Calculated properties

Crystal, Space group, Method, Remark, Result
GaAl2C, P63/mmc, MACE-MPA-0 (machine-learned potential), -, C44 14.60 GPa; ν (Hill average) 0.310; isotropic aggregate VP 5.716 km/s; S-wave velocity of the polycrystalline material 2.997 km/s; Debye temperature from elastic wave velocities 417.2 K
TaNb4Ru5, P4/m, PET-OMAD-S (machine-learned potential), -, C44 69.11 GPa; ν (Hill average) 0.397; isotropic aggregate VP 5.244 km/s; S-wave velocity of the polycrystalline material 2.170 km/s; Debye temperature from elastic wave velocities 293.0 K
ScAgTe2, P-3m1, PBEsol, -, C44 24.44 GPa; ν (Hill average) 0.337; isotropic aggregate VP 3.719 km/s; S-wave velocity of the polycrystalline material 1.846 km/s; Debye temperature from elastic wave velocities 210.8 K
BaFeTeO6, P312, PBEsol, doubtful, C44 35.50 GPa; ν (Hill average) 0.313; isotropic aggregate VP 5.428 km/s; S-wave velocity of the polycrystalline material 2.831 km/s; Debye temperature from elastic wave velocities 388.4 K
AgCuSb, I4/mmm, MACE-MPA-0 (machine-learned potential), -, C44 10.02 GPa; ν (Hill average) 0.387; isotropic aggregate VP 3.173 km/s; S-wave velocity of the polycrystalline material 1.362 km/s; Debye temperature from elastic wave velocities 170.8 K
V4GaC3, P63/mmc, SevenNet-l3i5 (machine-learned potential), -, C44 79.59 GPa; ν (Hill average) 0.344
Nb4Ir5Zn, P4/mmm, MACE-MPA-0 (machine-learned potential), -, C44 102.8 GPa; ν (Hill average) 0.324; isotropic aggregate VP 4.996 km/s; S-wave velocity of the polycrystalline material 2.550 km/s; Debye temperature from elastic wave velocities 338.9 K
CuAsO4, I41md, SevenNet-l3i5+D3(BJ) (machine-learned potential), -, C44 75.76 GPa; ν (Hill average) 0.357; isotropic aggregate VP 6.818 km/s; S-wave velocity of the polycrystalline material 3.217 km/s; Debye temperature from elastic wave velocities 506.1 K
K3InBr4, I4/mmm, PET-OMAD-S (machine-learned potential), -, C44 3.96 GPa; ν (Hill average) 0.305; isotropic aggregate VP 2.826 km/s; S-wave velocity of the polycrystalline material 1.497 km/s; Debye temperature from elastic wave velocities 152.6 K
TiRuAgAl, I-4m2, PET-OMAD-S (machine-learned potential), -, C44 62.50 GPa; ν (Hill average) 0.369
ZnSnO3, R-3c, MACE-MPA-0 (machine-learned potential), -, C44 77.39 GPa; highest Γ-point phonon frequency of the simulation cell 663.0 cm^-1; ν (Hill average) 0.296; isotropic aggregate VP 6.477 km/s; S-wave velocity of the polycrystalline material 3.485 km/s; Debye temperature from elastic wave velocities 507.4 K
Ta4MoCr, P4/mmm, PET-OMat-S (machine-learned potential), -, C44 36.15 GPa; ν (Hill average) 0.382; isotropic aggregate VP 4.373 km/s; S-wave velocity of the polycrystalline material 1.908 km/s; Debye temperature from elastic wave velocities 251.1 K
Ca2CdI6, P-31m, MACE-MPA-0+D3(BJ) (machine-learned potential), -, C44 3.27 GPa; ν (Hill average) 0.299
HfTaAu, P4/nmm, PET-OMAD-S (machine-learned potential), -, C44 71.73 GPa; ν (Hill average) 0.335; isotropic aggregate VP 3.720 km/s; S-wave velocity of the polycrystalline material 1.853 km/s; Debye temperature from elastic wave velocities 234.5 K
TaAu5, P-62m, EAM (force field), -, C44 16.75 GPa; ν (Hill average) 0.434; isotropic aggregate VP 3.107 km/s; S-wave velocity of the polycrystalline material 1.058 km/s; Debye temperature from elastic wave velocities 138.0 K
Cd3Se2Te, I-4m2, Stillinger-Weber (force field), -, C44 30.70 GPa; ν (Hill average) 0.274; isotropic aggregate VP 3.792 km/s; S-wave velocity of the polycrystalline material 2.115 km/s; Debye temperature from elastic wave velocities 226.4 K
MgBeSi2As4, I-4, r2SCAN, -, C44 56.79 GPa; ν (Hill average) 0.254; isotropic aggregate VP 5.890 km/s; S-wave velocity of the polycrystalline material 3.385 km/s; Debye temperature from elastic wave velocities 404.6 K
NiAl5, P4/mmm, EAM (force field), -, C44 49.99 GPa; ν (Hill average) 0.340; isotropic aggregate VP 6.269 km/s; S-wave velocity of the polycrystalline material 3.089 km/s; Debye temperature from elastic wave velocities 421.6 K
ScTiAg4, P4/mmm, SevenNet-l3i5 (machine-learned potential), -, C44 44.73 GPa; ν (Hill average) 0.408
Ti6MoCu, I4/mmm, MACE-MPA-0 (machine-learned potential), -, C44 66.51 GPa; ν (Hill average) 0.332; isotropic aggregate VP 5.793 km/s; S-wave velocity of the polycrystalline material 2.907 km/s; Debye temperature from elastic wave velocities 385.8 K
Pt4Cu3AgBi8, P-3m1, PET-MAD-S 1.6 (machine-learned potential), -, C44 24.07 GPa; highest Γ-point phonon frequency of the simulation cell 204.2 cm^-1; ΔE_mix vs. P-3m1 PtAgBi2 and P-3m1 PtCuBi2 11.82 meV per atom; ν (Hill average) 0.348; isotropic aggregate VP 3.036 km/s; S-wave velocity of the polycrystalline material 1.465 km/s
Ag7Al, I4/mmm, PET-OMat-S (machine-learned potential), -, C44 37.63 GPa; ν (Hill average) 0.382; isotropic aggregate VP 3.619 km/s; S-wave velocity of the polycrystalline material 1.583 km/s; Debye temperature from elastic wave velocities 205.1 K
V3PO7, R3m, PBEsol, -, C44 72.72 GPa; maximum atom-resolved spin moment 1.577 μ_B; ν (Hill average) 0.380; isotropic aggregate VP 7.466 km/s; S-wave velocity of the polycrystalline material 3.282 km/s; Debye temperature from elastic wave velocities 488.8 K
Y3AuZn2, P-3m1, PET-OMat-S (machine-learned potential), -, C44 28.84 GPa; ν (Hill average) 0.294; isotropic aggregate VP 3.898 km/s; S-wave velocity of the polycrystalline material 2.105 km/s; Debye temperature from elastic wave velocities 245.8 K
ScBi3S6, R-3, MACE-MPA-0 (machine-learned potential), -, C44 17.38 GPa; ν (Hill average) 0.372
CoAgAl2, P-3m1, EAM (force field), doubtful: it relaxed to a cell whose proportions differ from the given one's by over 8%, C44 28.54 GPa; ν (Hill average) 0.346; isotropic aggregate VP 5.165 km/s; S-wave velocity of the polycrystalline material 2.508 km/s; Debye temperature from elastic wave velocities 337.2 K
MgBePb2P4, I-4, PET-OMat-S (machine-learned potential), -, C44 39.00 GPa; ν (Hill average) 0.279; isotropic aggregate VP 4.387 km/s; S-wave velocity of the polycrystalline material 2.430 km/s; Debye temperature from elastic wave velocities 279.6 K
SrPdAl3, I4mm, MACE-MPA-0 (machine-learned potential), -, C44 40.00 GPa; ν (Hill average) 0.289; isotropic aggregate VP 4.892 km/s; S-wave velocity of the polycrystalline material 2.664 km/s; Debye temperature from elastic wave velocities 320.2 K
HfMo2Ga2, P4/mbm, PET-MAD-S 1.6 (machine-learned potential), -, C44 120.2 GPa; ν (Hill average) 0.232; isotropic aggregate VP 5.427 km/s; S-wave velocity of the polycrystalline material 3.205 km/s; Debye temperature from elastic wave velocities 417.7 K
Y2BiTe, R-3m, MACE-MPA-0 (machine-learned potential), -, C44 43.92 GPa; ν (Hill average) 0.279; isotropic aggregate VP 3.617 km/s; S-wave velocity of the polycrystalline material 2.002 km/s; Debye temperature from elastic wave velocities 212.2 K
CsRb2Au3As2, R-3m, PET-OMat-S (machine-learned potential), -, C44 6.23 GPa; ν (Hill average) 0.369; isotropic aggregate VP 1.892 km/s; S-wave velocity of the polycrystalline material 0.862 km/s; Debye temperature from elastic wave velocities 89.94 K
Ga5AlN3As3, P31m, PET-OMAD-S (machine-learned potential), -, C44 35.50 GPa; ν (Hill average) 0.348; empirically estimated Vickers hardness 4.873 GPa; isotropic aggregate VP 5.060 km/s; S-wave velocity of the polycrystalline material 2.445 km/s; Debye temperature from elastic wave velocities 321.6 K